{"compound": "KCuS", "space_group": "Pnma", "method": "r2SCAN+rVV10 with independent particles and HSE06's gap, where absorption reaches 1 per μm", "remark": "by direct transitions alone, 0.03 eV above the indirect gap", "photon energy at which the absorption coefficient reaches 1 μm⁻¹ [eV]": 2.98}
{"compound": "Ba1 Ca1 Si1", "space_group": "P4/nmm, #129", "method": "r2SCAN with independent particles and r2SCAN's gap, where absorption reaches 1 per μm", "photon energy at which the absorption coefficient reaches 1 μm⁻¹ [eV]": 0.25}
{"compound": "Cd3 Mg1 Se4", "space_group": "P4̄3m, #215", "method": "r2SCAN+rVV10 with independent particles and r2SCAN+rVV10's gap, where absorption reaches 1 per μm", "photon energy at which the absorption coefficient reaches 1 μm⁻¹ [eV]": 1.59}
{"compound": "Al1 Mg4 Na1 P4", "space_group": "P3̄m1, #164", "system": "gap: HSE06, wavelength: 589, thickness: 500", "method": "r2SCAN with independent particles and HSE06's gap, where absorption reaches 1 per μm", "remark": "1.22 eV above the gap", "photon energy at which the absorption coefficient reaches 1 μm⁻¹ [eV]": 2.41}
{"compound": "Ag3 K3 N2", "space_group": "R3̄m, #166", "method": "an independent-particle absorption spectrum (r2SCAN, shifted to HSE06's gap)", "photon energy at which the absorption coefficient reaches 1 μm⁻¹ [eV]": 1.76, "high-frequency dielectric constant ε∞ in the independent-particle approximation": 6.31, "difference in optical absorption threshold between polarizations [eV]": 0.87, "calculated absorption onset relative to the band gap [eV]": 0.02}
{"compound": "Cl2 I1 Si6", "space_group": "C2/m, #12", "method": "r2SCAN+rVV10 with independent particles and HSE06's gap, where absorption reaches 1 per μm", "remark": "by direct transitions alone, 0.79 eV above the indirect gap", "photon energy at which the absorption coefficient reaches 1 μm⁻¹ [eV]": 2.45}
{"compound": "Ca1 Cd1 I1 P1", "space_group": "P6₃mc, #186", "system": "gap: HSE06, wavelength: 589, thickness: 500", "method": "r2SCAN with independent particles and HSE06's gap, where absorption reaches 1 per μm", "photon energy at which the absorption coefficient reaches 1 μm⁻¹ [eV]": 2.28}
{"compound": "Ba3 Hf1 S5", "space_group": "I4/mcm, #140", "method": "r2SCAN+rVV10 with independent particles and HSE06's gap, where absorption reaches 1 per μm", "photon energy at which the absorption coefficient reaches 1 μm⁻¹ [eV]": 2.31}
{"compound": "Al1 Re1 Si1", "space_group": "P4/nmm, #129", "system": "gap: HSE06, wavelength: 589, thickness: 500", "method": "r2SCAN with independent particles and HSE06's gap, where absorption reaches 1 per μm", "remark": "by direct transitions alone, 0.64 eV above the indirect gap", "photon energy at which the absorption coefficient reaches 1 μm⁻¹ [eV]": 1.66}
{"compound": "K2 P2 Si1", "space_group": "Ibam, #72", "method": "r2SCAN+rVV10 with independent particles and HSE06's gap, where absorption reaches 1 per μm", "remark": "by direct transitions alone, 0.60 eV above the indirect gap", "photon energy at which the absorption coefficient reaches 1 μm⁻¹ [eV]": 2.58}
{"compound": "K2CuAs", "space_group": "Cmcm", "method": "r2SCAN+rVV10 with independent particles and HSE06's gap, where absorption reaches 1 per μm", "remark": "by direct transitions alone, 0.40 eV above the indirect gap", "photon energy at which the absorption coefficient reaches 1 μm⁻¹ [eV]": 2.28}
{"compound": "Ca2 P2 Se6", "space_group": "P2₁/c, #14", "method": "r2SCAN with independent particles and HSE06's gap, where absorption reaches 1 per μm", "remark": "by direct transitions alone, 0.14 eV above the indirect gap", "photon energy at which the absorption coefficient reaches 1 μm⁻¹ [eV]": 3.33}
{"compound": "germanium selenide", "space_group": "Cmc2₁, #36", "method": "r2SCAN+rVV10 with independent particles and HSE06's gap, where absorption reaches 1 per μm", "photon energy at which the absorption coefficient reaches 1 μm⁻¹ [eV]": 0.99}
{"compound": "S3 Sc1 Y1", "space_group": "Cmcm, #63", "system": "gap: HSE06, wavelength: 589, thickness: 500", "method": "PBEsol with independent particles and HSE06's gap, where absorption reaches 1 per μm", "remark": "by direct transitions alone, 1.15 eV above the indirect gap", "photon energy at which the absorption coefficient reaches 1 μm⁻¹ [eV]": 2.33}
{"compound": "Cl1 I1 Nb1 S2", "space_group": "P1̄, #2", "system": "gap: HSE06, wavelength: 1550, thickness: 500", "method": "r2SCAN with independent particles and HSE06's gap, where absorption reaches 1 per μm", "remark": "by direct transitions alone, 0.51 eV above the indirect gap", "photon energy at which the absorption coefficient reaches 1 μm⁻¹ [eV]": 2.70}
{"compound": "KLi2NbS4", "space_group": "I-42m", "method": "an independent-particle absorption spectrum (r2SCAN+D3, shifted to HSE06's gap)", "photon energy at which the absorption coefficient reaches 1 μm⁻¹ [eV]": 3.04, "high-frequency dielectric constant ε∞ in the independent-particle approximation": 5.03, "difference in optical absorption threshold between polarizations [eV]": 0.09, "calculated absorption onset relative to the band gap [eV]": 0.01}